Relaxed structures from a DFT study of SiH2(NEt2)2 adsorbed on amorphous Al2O3 with 7.2 F per nm²

They can include metastable forms and reference structures, such as a clean host or a free molecule. Learned potentials proposed many of the starting structures, and made any amorphous part.

A slab (Al72C8F16H34N2O106Si), relaxed in r2SCAN+rVV10 with the first 104 atoms held:
239
Lattice="14.9465 0 0 -0.4733 14.8365 0 0 0 35" pbc="T T F"
H 10.179 3.767 5
H 2.469 11.185 5
H 1.038 0.044 5.199
H 8.275 7.462 5.199
H 3.041 3.541 5.731
H 10.277 10.959 5.731
O 0.355 0.411 5.761
O 10.582 3.503 5.829
O 7.592 7.829 5.761
O 2.872 10.921 5.829
H 12.92 3.476 6.071
H 5.21 10.895 6.071
O 3.419 3.941 6.52
O 10.655 11.36 6.52
H 5.532 0.909 6.611
H 12.769 8.327 6.611
O 12.959 4.206 6.703
H 6.51 6.627 6.696
O 5.249 11.624 6.703
H 13.746 14.045 6.696
O 0.907 3.279 6.923
O 9.609 5.759 6.856
O 8.144 10.697 6.923
O 1.899 13.177 6.856
O 2.869 1.349 7.008
O 5.553 1.782 7.013
O 10.105 8.767 7.008
O 12.79 9.2 7.013
O 9.796 0.95 7.106
Al 0.861 1.464 7.097
Al 9.611 2.621 7.104
O 7.967 3.343 7.13
Al 11.228 4.802 7.081
O 2.086 8.368 7.106
Al 8.097 8.883 7.097
Al 1.901 10.039 7.104
O 0.257 10.761 7.13
Al 3.518 12.22 7.081
O 6.423 5.827 7.281
O 13.659 13.245 7.281
Al 8.091 5.105 7.485
Al 0.382 12.523 7.485
Al 4.02 2.601 7.626
O 11.853 6.381 7.639
Al 11.257 10.019 7.626
O 4.143 13.8 7.639
O 14.057 1.818 7.656
O 6.348 9.236 7.656
Al 2.06 4.405 7.78
Al 10.14 7.227 7.85
Al 9.296 11.824 7.78
Al 2.43 14.646 7.85
Al 14.329 3.701 7.858
Al 6.62 11.12 7.858
O 3.364 5.818 8.201
O 10.601 13.236 8.201
Al 6.812 2.434 8.336
O 10.482 3.667 8.326
Al 14.049 9.853 8.336
O 2.772 11.086 8.326
Al 10.332 0.011 8.432
O 1.192 0.202 8.424
Al 2.622 7.429 8.432
O 8.428 7.62 8.424
O 5.396 3.583 8.509
O 0.506 5.039 8.528
Al 5.085 5.312 8.5
O 12.633 11.001 8.509
O 7.743 12.458 8.528
Al 12.322 12.73 8.5
O 2.82 3.28 8.972
O 10.057 10.698 8.972
Al 12.64 7.015 9.114
Al 4.93 14.433 9.114
O 6.635 0.832 9.174
Al 13.199 1.683 9.16
O 8.344 5.219 9.245
O 13.872 8.251 9.174
Al 5.489 9.102 9.16
O 0.634 12.637 9.245
O 11.574 0.961 9.329
O 3.864 8.38 9.329
O 13.266 3.426 9.36
O 5.556 10.844 9.36
O 3.74 0.205 9.503
O 10.977 7.623 9.503
O 8.234 2.634 9.619
O 0.524 10.053 9.619
Al 7.493 6.851 9.739
O 1.411 7.275 9.674
Al -0.216 14.27 9.739
O 8.648 14.694 9.674
Al 9.451 3.925 9.782
Al 1.741 11.344 9.782
O 5.783 6.028 9.955
O 13.02 13.446 9.955
O 13.334 5.786 10.122
O 5.624 13.205 10.122
Al 0.323 5.853 10.183
Al 7.559 13.271 10.183
O 14.385 0.993 10.252
O 6.675 8.411 10.252
Al 7.978 1.094 10.604
Al 0.268 8.512 10.604
Al 2.642 3.566 10.683
Al 12.522 4.33 10.688
Al 9.871 10.995 10.686
Al 4.809 11.753 10.697
O 10.739 4.415 10.886
O 3.019 11.84 10.885
Al 2.883 0.305 11.047
Al 11.03 0.942 11.045
Al 10.114 7.736 11.044
Al 3.323 8.355 11.044
O 1.097 4.443 11.208
O 8.534 6.927 11.227
O 8.334 11.876 11.222
O 0.823 14.347 11.226
O 9.532 1.722 11.53
O 2.747 2.001 11.471
O 1.825 9.128 11.531
O 9.981 9.429 11.474
O 7.216 14.533 11.645
O 12.345 2.011 11.663
O 3.97 4.27 11.659
Al 5.173 5.692 11.687
O -0.031 7.12 11.651
O 4.635 9.411 11.656
O 11.206 11.697 11.664
Al 12.421 13.11 11.688
Al 13.983 1.246 11.906
Al 6.267 8.661 11.904
O 3.695 6.893 11.982
O 10.944 14.322 11.985
O 11.179 6.815 12.107
O 3.469 14.229 12.118
O 5.392 1.937 12.309
O 6.652 4.775 12.327
O 12.614 9.357 12.315
O 13.904 12.191 12.332
O 12.681 4.55 12.506
O 4.981 11.943 12.485
O 6.185 7.081 12.588
O 13.431 14.502 12.59
Al 10.842 5.01 12.695
Al 7.778 6.259 12.75
Al 3.205 12.436 12.726
Al 0.087 13.676 12.751
Al 3.731 2.815 12.936
F 9.082 5.009 12.923
O 6.696 9.976 12.945
Al 10.952 10.248 12.945
O 14.389 2.577 12.953
Al 0.69 3.863 12.957
Al 7.895 11.294 12.975
F 1.412 12.454 12.958
Al 6.385 3.206 13.06
Al 13.622 10.619 13.055
Al 4.88 0.446 13.201
Al 12.098 7.882 13.212
Al 9.396 2.155 13.273
Al 1.702 9.582 13.268
Al 4.808 10.296 13.329
Al 12.5 2.834 13.371
Al 0.216 7.04 13.389
Al 7.441 14.403 13.376
O 10.749 3.235 13.477
O 3.042 10.659 13.49
O 7.777 2.44 13.623
O 0.058 9.802 13.58
O 2.084 3.136 13.68
Al 3.449 7.193 13.727
O 9.303 10.556 13.689
Al 10.666 14.599 13.724
O 9.489 0.385 13.84
O 0.049 5.285 13.78
O 1.791 7.811 13.864
O 7.292 12.692 13.863
O 8.67 7.201 14.042
O 13.489 7.168 14.026
O 0.956 14.635 14.043
O 5.796 14.61 14.013
O 3.682 1.358 14.079
F 4.996 3.637 14.064
Al 13.151 5.398 14.114
O 10.908 8.789 14.087
F 12.236 11.067 14.06
F 12.143 1.168 14.171
F 4.441 8.594 14.153
O 11.324 5.751 14.369
O 3.626 13.176 14.431
Al 5.482 12.894 14.594
Al 1.994 1.483 14.66
F 3.827 5.902 14.657
Al 9.219 8.894 14.66
F 11.026 13.321 14.678
F 5.319 11.111 14.847
F 13.025 3.778 14.861
Al 9.796 6.267 15.138
Al 2.069 13.691 15.132
F 0.842 2.027 15.732
F 9.029 4.981 15.841
F 8.079 9.435 15.756
F 1.305 12.418 15.864
F 2.725 0.231 16.148
H 7.967 0.352 16.068
F 9.969 7.646 16.138
H 5.471 0.802 16.235
H 7.922 12.765 16.326
H 3.629 11.274 16.509
H 6.919 11.349 16.473
N 5.874 13.208 16.552
Si 6.682 0.169 16.78
C 7.082 12.345 16.882
H 3.92 13.621 17.221
C 4.162 11.49 17.433
C 4.71 12.906 17.468
H 4.946 10.744 17.566
H 5.832 3.286 18.14
H 3.451 11.386 18.254
C 7.443 12.23 18.35
H 8.914 0.442 18.408
N 6.856 0.735 18.37
H 8.355 11.636 18.416
H 4.8 1.031 18.497
H 5.03 13.151 18.484
H 7.632 13.197 18.812
H 8.428 2.062 18.855
H 6.678 11.716 18.931
C 8.164 1.003 18.973
C 5.697 1.327 19.048
C 5.752 2.845 19.135
H 4.845 3.226 19.607
H 6.602 3.188 19.726
H 5.594 0.893 20.049
C 8.25 0.628 20.445
H 7.474 14.429 20.613
H 9.275 0.748 20.797
H 7.614 1.267 21.059

A slab (Al72C8F16H34N2O106Si), relaxed in r2SCAN+rVV10 with the first 104 atoms held:
239
Lattice="14.9465 0 0 -0.4733 14.8365 0 0 0 35" pbc="T T F"
H 10.179 3.767 5
H 2.469 11.185 5
H 1.038 0.044 5.199
H 8.275 7.462 5.199
H 3.041 3.541 5.731
H 10.277 10.959 5.731
O 0.355 0.411 5.761
O 10.582 3.503 5.829
O 7.592 7.829 5.761
O 2.872 10.921 5.829
H 12.92 3.476 6.071
H 5.21 10.895 6.071
O 3.419 3.941 6.52
O 10.655 11.36 6.52
H 5.532 0.909 6.611
H 12.769 8.327 6.611
O 12.959 4.206 6.703
H 6.51 6.627 6.696
O 5.249 11.624 6.703
H 13.746 14.045 6.696
O 0.907 3.279 6.923
O 9.609 5.759 6.856
O 8.144 10.697 6.923
O 1.899 13.177 6.856
O 2.869 1.349 7.008
O 5.553 1.782 7.013
O 10.105 8.767 7.008
O 12.79 9.2 7.013
O 9.796 0.95 7.106
Al 0.861 1.464 7.097
Al 9.611 2.621 7.104
O 7.967 3.343 7.13
Al 11.228 4.802 7.081
O 2.086 8.368 7.106
Al 8.097 8.883 7.097
Al 1.901 10.039 7.104
O 0.257 10.761 7.13
Al 3.518 12.22 7.081
O 6.423 5.827 7.281
O 13.659 13.245 7.281
Al 8.091 5.105 7.485
Al 0.382 12.523 7.485
Al 4.02 2.601 7.626
O 11.853 6.381 7.639
Al 11.257 10.019 7.626
O 4.143 13.8 7.639
O 14.057 1.818 7.656
O 6.348 9.236 7.656
Al 2.06 4.405 7.78
Al 10.14 7.227 7.85
Al 9.296 11.824 7.78
Al 2.43 14.646 7.85
Al 14.329 3.701 7.858
Al 6.62 11.12 7.858
O 3.364 5.818 8.201
O 10.601 13.236 8.201
Al 6.812 2.434 8.336
O 10.482 3.667 8.326
Al 14.049 9.853 8.336
O 2.772 11.086 8.326
Al 10.332 0.011 8.432
O 1.192 0.202 8.424
Al 2.622 7.429 8.432
O 8.428 7.62 8.424
O 5.396 3.583 8.509
O 0.506 5.039 8.528
Al 5.085 5.312 8.5
O 12.633 11.001 8.509
O 7.743 12.458 8.528
Al 12.322 12.73 8.5
O 2.82 3.28 8.972
O 10.057 10.698 8.972
Al 12.64 7.015 9.114
Al 4.93 14.433 9.114
O 6.635 0.832 9.174
Al 13.199 1.683 9.16
O 8.344 5.219 9.245
O 13.872 8.251 9.174
Al 5.489 9.102 9.16
O 0.634 12.637 9.245
O 11.574 0.961 9.329
O 3.864 8.38 9.329
O 13.266 3.426 9.36
O 5.556 10.844 9.36
O 3.74 0.205 9.503
O 10.977 7.623 9.503
O 8.234 2.634 9.619
O 0.524 10.053 9.619
Al 7.493 6.851 9.739
O 1.411 7.275 9.674
Al -0.216 14.27 9.739
O 8.648 14.694 9.674
Al 9.451 3.925 9.782
Al 1.741 11.344 9.782
O 5.783 6.028 9.955
O 13.02 13.446 9.955
O 13.334 5.786 10.122
O 5.624 13.205 10.122
Al 0.323 5.853 10.183
Al 7.559 13.271 10.183
O 14.385 0.993 10.252
O 6.675 8.411 10.252
Al 7.978 1.094 10.604
Al 0.268 8.512 10.604
Al 2.642 3.567 10.683
Al 12.522 4.33 10.688
Al 9.87 10.995 10.686
Al 4.809 11.753 10.697
O 10.739 4.415 10.887
O 3.019 11.84 10.885
Al 2.883 0.305 11.047
Al 11.03 0.943 11.044
Al 10.114 7.737 11.044
Al 3.323 8.355 11.044
O 1.097 4.444 11.208
O 8.534 6.928 11.227
O 8.334 11.877 11.222
O 0.823 14.347 11.226
O 9.532 1.723 11.53
O 2.747 2.001 11.471
O 1.825 9.128 11.531
O 9.981 9.429 11.474
O 7.216 14.533 11.645
O 12.346 2.012 11.663
O 3.97 4.27 11.659
Al 5.173 5.692 11.687
O -0.031 7.12 11.651
O 4.635 9.411 11.656
O 11.206 11.698 11.664
Al 12.421 13.111 11.687
Al 13.983 1.246 11.906
Al 6.267 8.661 11.904
O 3.695 6.893 11.982
O 10.944 14.323 11.984
O 11.179 6.815 12.107
O 3.469 14.23 12.118
O 5.392 1.937 12.31
O 6.652 4.775 12.327
O 12.614 9.358 12.314
O 13.904 12.192 12.331
O 12.681 4.55 12.507
O 4.981 11.944 12.485
O 6.185 7.082 12.588
O 13.431 14.502 12.589
Al 10.841 5.01 12.695
Al 7.778 6.26 12.75
Al 3.205 12.437 12.726
Al 0.086 13.676 12.75
Al 3.731 2.816 12.936
F 9.082 5.009 12.923
O 6.696 9.976 12.945
Al 10.952 10.249 12.945
O 14.388 2.577 12.953
Al 0.69 3.863 12.957
Al 7.895 11.294 12.976
F 1.412 12.455 12.959
Al 6.385 3.206 13.06
Al 13.622 10.619 13.055
Al 4.879 0.447 13.201
Al 12.098 7.883 13.212
Al 9.396 2.155 13.274
Al 1.702 9.582 13.268
Al 4.807 10.297 13.329
Al 12.5 2.834 13.371
Al 0.216 7.04 13.389
Al 7.44 14.403 13.377
O 10.748 3.235 13.477
O 3.041 10.659 13.49
O 7.777 2.441 13.624
O 0.059 9.802 13.58
O 2.084 3.136 13.679
Al 3.449 7.193 13.727
O 9.303 10.557 13.689
Al 10.666 14.599 13.723
O 9.489 0.385 13.839
O 0.048 5.285 13.78
O 1.791 7.811 13.864
O 7.291 12.693 13.864
O 8.669 7.201 14.042
O 13.489 7.168 14.025
O 0.955 14.637 14.041
O 5.796 14.611 14.014
O 3.682 1.359 14.079
F 4.997 3.638 14.064
Al 13.151 5.398 14.114
O 10.908 8.789 14.086
F 12.236 11.067 14.06
F 12.143 1.168 14.17
F 4.441 8.595 14.153
O 11.323 5.751 14.369
O 3.625 13.177 14.431
Al 5.48 12.894 14.595
Al 1.994 1.484 14.66
F 3.826 5.902 14.658
Al 9.219 8.895 14.661
F 11.026 13.32 14.676
F 5.318 11.111 14.847
F 13.025 3.778 14.861
Al 9.795 6.267 15.138
Al 2.067 13.692 15.13
F 0.842 2.028 15.732
F 9.029 4.981 15.841
F 8.079 9.437 15.756
F 1.298 12.422 15.861
F 2.724 0.232 16.146
H 7.967 0.345 16.064
F 9.968 7.647 16.138
H 5.474 0.809 16.238
H 7.915 12.764 16.344
H 3.619 11.283 16.5
H 6.909 11.348 16.477
N 5.866 13.208 16.554
Si 6.683 0.168 16.779
C 7.07 12.342 16.891
H 3.911 13.63 17.215
C 4.145 11.498 17.427
C 4.697 12.911 17.465
H 4.925 10.749 17.567
H 5.845 3.274 18.119
H 3.426 11.396 18.242
H 8.926 0.429 18.396
N 6.869 0.729 18.371
H 8.33 11.628 18.435
C 7.418 12.221 18.362
H 4.814 1.025 18.516
H 5.013 13.156 18.483
H 8.45 2.057 18.823
H 7.599 13.186 18.83
H 6.648 11.702 18.933
C 8.183 1.001 18.959
C 5.717 1.328 19.053
C 5.77 2.847 19.121
H 4.865 3.233 19.591
H 6.623 3.199 19.703
H 5.625 0.906 20.061
C 8.281 0.648 20.436
H 7.511 14.451 20.622
H 9.309 0.777 20.778
H 7.648 1.294 21.045

A slab (Al72C8F16H34N2O106Si), relaxed in r2SCAN+rVV10 with the first 104 atoms held:
239
Lattice="14.9465 0 0 -0.4733 14.8365 0 0 0 35" pbc="T T F"
H 10.179 3.767 5
H 2.469 11.185 5
H 1.038 0.044 5.199
H 8.275 7.462 5.199
H 3.041 3.541 5.731
H 10.277 10.959 5.731
O 0.355 0.411 5.761
O 10.582 3.503 5.829
O 7.592 7.829 5.761
O 2.872 10.921 5.829
H 12.92 3.476 6.071
H 5.21 10.895 6.071
O 3.419 3.941 6.52
O 10.655 11.36 6.52
H 5.532 0.909 6.611
H 12.769 8.327 6.611
O 12.959 4.206 6.703
H 6.51 6.627 6.696
O 5.249 11.624 6.703
H 13.746 14.045 6.696
O 0.907 3.279 6.923
O 9.609 5.759 6.856
O 8.144 10.697 6.923
O 1.899 13.177 6.856
O 2.869 1.349 7.008
O 5.553 1.782 7.013
O 10.105 8.767 7.008
O 12.79 9.2 7.013
O 9.796 0.95 7.106
Al 0.861 1.464 7.097
Al 9.611 2.621 7.104
O 7.967 3.343 7.13
Al 11.228 4.802 7.081
O 2.086 8.368 7.106
Al 8.097 8.883 7.097
Al 1.901 10.039 7.104
O 0.257 10.761 7.13
Al 3.518 12.22 7.081
O 6.423 5.827 7.281
O 13.659 13.245 7.281
Al 8.091 5.105 7.485
Al 0.382 12.523 7.485
Al 4.02 2.601 7.626
O 11.853 6.381 7.639
Al 11.257 10.019 7.626
O 4.143 13.8 7.639
O 14.057 1.818 7.656
O 6.348 9.236 7.656
Al 2.06 4.405 7.78
Al 10.14 7.227 7.85
Al 9.296 11.824 7.78
Al 2.43 14.646 7.85
Al 14.329 3.701 7.858
Al 6.62 11.12 7.858
O 3.364 5.818 8.201
O 10.601 13.236 8.201
Al 6.812 2.434 8.336
O 10.482 3.667 8.326
Al 14.049 9.853 8.336
O 2.772 11.086 8.326
Al 10.332 0.011 8.432
O 1.192 0.202 8.424
Al 2.622 7.429 8.432
O 8.428 7.62 8.424
O 5.396 3.583 8.509
O 0.506 5.039 8.528
Al 5.085 5.312 8.5
O 12.633 11.001 8.509
O 7.743 12.458 8.528
Al 12.322 12.73 8.5
O 2.82 3.28 8.972
O 10.057 10.698 8.972
Al 12.64 7.015 9.114
Al 4.93 14.433 9.114
O 6.635 0.832 9.174
Al 13.199 1.683 9.16
O 8.344 5.219 9.245
O 13.872 8.251 9.174
Al 5.489 9.102 9.16
O 0.634 12.637 9.245
O 11.574 0.961 9.329
O 3.864 8.38 9.329
O 13.266 3.426 9.36
O 5.556 10.844 9.36
O 3.74 0.205 9.503
O 10.977 7.623 9.503
O 8.234 2.634 9.619
O 0.524 10.053 9.619
Al 7.493 6.851 9.739
O 1.411 7.275 9.674
Al -0.216 14.27 9.739
O 8.648 14.694 9.674
Al 9.451 3.925 9.782
Al 1.741 11.344 9.782
O 5.783 6.028 9.955
O 13.02 13.446 9.955
O 13.334 5.786 10.122
O 5.624 13.205 10.122
Al 0.323 5.853 10.183
Al 7.559 13.271 10.183
O 14.385 0.993 10.252
O 6.675 8.411 10.252
Al 7.978 1.094 10.604
Al 0.268 8.512 10.604
Al 2.644 3.562 10.685
Al 12.523 4.33 10.687
Al 9.871 10.994 10.686
Al 4.809 11.753 10.695
O 10.741 4.417 10.884
O 3.02 11.843 10.883
Al 11.032 0.941 11.045
Al 10.113 7.737 11.043
Al 3.323 8.353 11.044
Al 2.889 0.303 11.051
O 1.097 4.442 11.208
O 8.534 6.927 11.227
O 8.334 11.875 11.219
O 0.825 14.348 11.223
O 9.536 1.728 11.521
O 2.748 1.998 11.477
O 1.825 9.129 11.53
O 9.977 9.429 11.477
O 7.207 14.54 11.648
O 12.347 2.01 11.664
O 3.97 4.266 11.662
Al 5.171 5.689 11.687
O -0.032 7.12 11.651
O 4.633 9.407 11.658
O 11.203 11.697 11.667
Al 12.421 13.11 11.687
Al 13.985 1.245 11.906
Al 6.264 8.658 11.905
O 3.694 6.891 11.983
O 10.944 14.321 11.988
O 11.178 6.817 12.108
O 3.473 14.232 12.129
O 5.38 1.929 12.33
O 6.649 4.771 12.326
O 12.605 9.359 12.322
O 13.903 12.189 12.332
O 12.684 4.55 12.505
O 4.981 11.938 12.481
O 6.185 7.078 12.588
O 13.431 14.5 12.588
Al 10.843 5.011 12.692
Al 7.777 6.254 12.748
Al 3.21 12.437 12.725
Al 0.087 13.674 12.746
Al 3.729 2.809 12.946
F 9.082 5.004 12.913
O 6.694 9.973 12.946
Al 10.947 10.248 12.95
F 1.416 12.457 12.946
O 14.389 2.575 12.954
Al 0.689 3.864 12.955
Al 7.891 11.293 12.966
Al 6.378 3.204 13.062
Al 13.618 10.619 13.059
Al 4.876 0.439 13.234
Al 12.093 7.882 13.219
Al 9.396 2.163 13.262
Al 1.701 9.584 13.267
Al 4.807 10.297 13.33
Al 12.501 2.833 13.37
Al 0.215 7.044 13.389
Al 7.428 14.422 13.381
O 10.751 3.237 13.474
O 3.041 10.661 13.493
O 7.774 2.435 13.608
O 0.055 9.795 13.573
O 2.078 3.129 13.681
Al 3.448 7.193 13.727
O 9.293 10.553 13.693
Al 10.658 14.602 13.725
O 9.486 0.399 13.825
O 0.05 5.287 13.778
O 7.28 12.699 13.837
O 1.791 7.813 13.864
O 8.672 7.191 14.04
O 13.488 7.169 14.027
O 0.955 14.641 14.031
O 3.68 1.358 14.11
F 4.992 3.643 14.068
Al 13.153 5.398 14.113
O 10.903 8.79 14.094
F 12.231 11.073 14.064
O 5.798 14.622 14.061
F 12.142 1.166 14.171
F 4.441 8.594 14.154
O 11.326 5.75 14.366
O 3.628 13.177 14.435
Al 5.491 12.896 14.616
Al 1.984 1.479 14.657
F 3.821 5.903 14.66
Al 9.211 8.884 14.656
F 10.985 13.326 14.698
F 13.027 3.778 14.86
F 5.318 11.11 14.854
Al 9.796 6.255 15.139
Al 2.048 13.669 15.119
F 0.847 2.016 15.747
F 9.029 4.961 15.822
F 8.072 9.392 15.767
F 1.214 12.386 15.756
H 8.219 14.257 16.021
F 9.977 7.625 16.146
H 8.085 11.724 16.108
F 2.7 0.175 16.17
H 6.551 0.41 16.457
H 3.521 11.568 16.5
N 5.956 13.15 16.571
H 4.444 14.652 16.574
Si 7.79 13.024 16.718
C 5.45 14.521 16.974
H 5.869 11.129 17.154
C 3.896 11.927 17.457
C 5.405 12.066 17.469
H 10.674 11.51 17.739
H 3.391 12.864 17.702
H 3.603 11.2 18.215
H 8.308 10.945 18.33
N 8.446 13.021 18.283
H 9.076 0.255 18.392
H 5.756 12.273 18.483
C 5.437 14.818 18.462
H 5.622 1.025 18.593
H 10.111 14.258 18.696
C 10.338 11.462 18.778
C 8.843 11.733 18.866
C 9.031 14.218 18.892
H 6.415 14.677 18.919
H 4.715 14.21 19.006
H 10.562 10.467 19.165
H 10.919 12.182 19.356
H 8.506 11.681 19.907
C 8.795 14.325 20.391
H 7.734 14.249 20.636
H 9.637 0.447 20.756
H 9.322 13.541 20.936

A slab (Al72C8F16H34N2O106Si), relaxed in r2SCAN+rVV10 with the first 104 atoms held:
239
Lattice="14.9465 0 0 -0.4733 14.8365 0 0 0 35" pbc="T T F"
H 10.179 3.767 5
H 2.469 11.185 5
H 1.038 0.044 5.199
H 8.275 7.462 5.199
H 3.041 3.541 5.731
H 10.277 10.959 5.731
O 0.355 0.411 5.761
O 10.582 3.503 5.829
O 7.592 7.829 5.761
O 2.872 10.921 5.829
H 12.92 3.476 6.071
H 5.21 10.895 6.071
O 3.419 3.941 6.52
O 10.655 11.36 6.52
H 5.532 0.909 6.611
H 12.769 8.327 6.611
O 12.959 4.206 6.703
H 6.51 6.627 6.696
O 5.249 11.624 6.703
H 13.746 14.045 6.696
O 0.907 3.279 6.923
O 9.609 5.759 6.856
O 8.144 10.697 6.923
O 1.899 13.177 6.856
O 2.869 1.349 7.008
O 5.553 1.782 7.013
O 10.105 8.767 7.008
O 12.79 9.2 7.013
O 9.796 0.95 7.106
Al 0.861 1.464 7.097
Al 9.611 2.621 7.104
O 7.967 3.343 7.13
Al 11.228 4.802 7.081
O 2.086 8.368 7.106
Al 8.097 8.883 7.097
Al 1.901 10.039 7.104
O 0.257 10.761 7.13
Al 3.518 12.22 7.081
O 6.423 5.827 7.281
O 13.659 13.245 7.281
Al 8.091 5.105 7.485
Al 0.382 12.523 7.485
Al 4.02 2.601 7.626
O 11.853 6.381 7.639
Al 11.257 10.019 7.626
O 4.143 13.8 7.639
O 14.057 1.818 7.656
O 6.348 9.236 7.656
Al 2.06 4.405 7.78
Al 10.14 7.227 7.85
Al 9.296 11.824 7.78
Al 2.43 14.646 7.85
Al 14.329 3.701 7.858
Al 6.62 11.12 7.858
O 3.364 5.818 8.201
O 10.601 13.236 8.201
Al 6.812 2.434 8.336
O 10.482 3.667 8.326
Al 14.049 9.853 8.336
O 2.772 11.086 8.326
Al 10.332 0.011 8.432
O 1.192 0.202 8.424
Al 2.622 7.429 8.432
O 8.428 7.62 8.424
O 5.396 3.583 8.509
O 0.506 5.039 8.528
Al 5.085 5.312 8.5
O 12.633 11.001 8.509
O 7.743 12.458 8.528
Al 12.322 12.73 8.5
O 2.82 3.28 8.972
O 10.057 10.698 8.972
Al 12.64 7.015 9.114
Al 4.93 14.433 9.114
O 6.635 0.832 9.174
Al 13.199 1.683 9.16
O 8.344 5.219 9.245
O 13.872 8.251 9.174
Al 5.489 9.102 9.16
O 0.634 12.637 9.245
O 11.574 0.961 9.329
O 3.864 8.38 9.329
O 13.266 3.426 9.36
O 5.556 10.844 9.36
O 3.74 0.205 9.503
O 10.977 7.623 9.503
O 8.234 2.634 9.619
O 0.524 10.053 9.619
Al 7.493 6.851 9.739
O 1.411 7.275 9.674
Al -0.216 14.27 9.739
O 8.648 14.694 9.674
Al 9.451 3.925 9.782
Al 1.741 11.344 9.782
O 5.783 6.028 9.955
O 13.02 13.446 9.955
O 13.334 5.786 10.122
O 5.624 13.205 10.122
Al 0.323 5.853 10.183
Al 7.559 13.271 10.183
O 14.385 0.993 10.252
O 6.675 8.411 10.252
Al 7.978 1.094 10.604
Al 0.268 8.512 10.604
Al 2.647 3.56 10.687
Al 12.522 4.33 10.688
Al 9.874 10.997 10.684
Al 4.803 11.755 10.687
O 10.737 4.417 10.888
O 3.016 11.849 10.88
Al 11.036 0.937 11.046
Al 10.114 7.739 11.044
Al 3.321 8.349 11.044
Al 2.898 0.3 11.058
O 1.101 4.442 11.21
O 8.534 6.928 11.229
O 8.336 11.878 11.216
O 0.831 14.348 11.222
O 9.537 1.715 11.526
O 2.753 1.996 11.479
O 1.826 9.131 11.532
O 9.983 9.431 11.474
O 7.199 14.539 11.645
O 12.347 2.01 11.664
O 3.978 4.26 11.662
Al 5.17 5.688 11.687
O -0.031 7.121 11.652
O 4.63 9.4 11.659
O 11.209 11.7 11.662
Al 12.427 13.111 11.688
Al 13.988 1.247 11.907
Al 6.26 8.656 11.903
O 3.691 6.886 11.983
O 10.943 14.32 11.994
O 11.178 6.82 12.111
O 3.485 14.235 12.139
O 5.385 1.914 12.349
O 6.652 4.776 12.321
O 12.612 9.363 12.321
O 13.912 12.191 12.33
O 12.679 4.553 12.507
O 4.982 11.929 12.462
O 6.18 7.079 12.59
O 13.435 14.501 12.586
Al 10.841 5.014 12.696
Al 3.226 12.442 12.728
Al 0.094 13.677 12.745
Al 7.775 6.263 12.75
Al 3.731 2.799 12.95
F 9.083 5.02 12.937
O 6.697 9.968 12.945
Al 10.952 10.254 12.944
O 14.387 2.58 12.953
Al 0.692 3.864 12.959
Al 7.888 11.291 12.958
F 1.431 12.466 12.954
Al 6.377 3.209 13.055
Al 13.625 10.622 13.059
Al 12.095 7.888 13.217
Al 4.883 0.426 13.271
Al 9.4 2.152 13.264
Al 1.707 9.589 13.269
Al 4.813 10.304 13.325
Al 12.5 2.834 13.371
Al 0.217 7.046 13.39
Al 7.427 14.398 13.37
O 10.748 3.237 13.474
O 3.047 10.669 13.499
O 7.786 2.466 13.598
O 0.061 9.8 13.578
O 2.083 3.131 13.683
Al 3.452 7.196 13.728
O 9.3 10.568 13.681
Al 10.652 14.597 13.731
O 9.469 0.38 13.839
O 0.049 5.289 13.78
O 7.271 12.688 13.832
O 1.794 7.816 13.864
O 8.661 7.214 14.045
O 13.488 7.171 14.026
O 0.959 14.647 14.025
O 3.677 1.357 14.12
F 4.997 3.644 14.069
Al 13.152 5.401 14.114
O 10.903 8.797 14.089
F 12.235 11.08 14.059
O 5.828 14.637 14.11
F 12.13 1.167 14.171
F 4.442 8.599 14.155
O 11.321 5.755 14.373
O 3.656 13.206 14.445
Al 1.978 1.483 14.671
F 3.828 5.91 14.665
Al 9.213 8.909 14.661
Al 5.519 12.911 14.683
F 10.989 13.329 14.708
F 5.326 11.119 14.85
F 13.021 3.781 14.862
Al 9.793 6.281 15.136
Al 2.062 13.691 15.119
F 0.806 2.034 15.719
H 7.5 1.52 15.786
F 8.088 9.48 15.761
F 1.244 12.399 15.759
F 9.03 4.997 15.854
H 9.752 2.518 15.984
F 9.959 7.659 16.14
H 7.761 11.973 16.104
F 2.655 0.209 16.165
H 7.987 13.718 16.214
H 5.103 0.452 16.411
H 3.53 11.559 16.413
H 9.808 0.842 16.602
N 6.021 13.06 16.644
C 7.528 12.855 16.701
C 7.87 1.824 16.766
C 9.392 1.84 16.762
H 7.508 2.848 16.916
H 5.837 11.017 17.154
C 3.879 11.891 17.387
Si 5.551 14.703 17.396
C 5.389 11.959 17.476
H 3.404 12.846 17.626
H 9.793 2.226 17.7
N 7.295 0.921 17.77
H 9.211 12.734 17.988
H 3.517 11.173 18.124
C 8.126 12.676 18.086
H 7.892 11.699 18.506
H 5.682 12.125 18.514
H 4.9 14.336 18.672
H 7.816 13.449 18.788
C 7.735 1.137 19.149
H 7.999 3.298 19.095
H 8.806 0.919 19.24
H 6.387 2.772 19.586
C 7.452 2.543 19.659
H 7.219 0.414 19.784
H 7.753 2.627 20.704
